Within r2SCAN meta-GGA, KBaFe4P4 (Cmmm) is found to have a calculated density of 4.53 g/cm3, a decomposition energy ΔEd (compound minus competing phases) of -8 meV atom⁻¹, an E_coh of 4.17 eV atom⁻¹ and a density of states at the Fermi energy of 0.68 per eV per atom.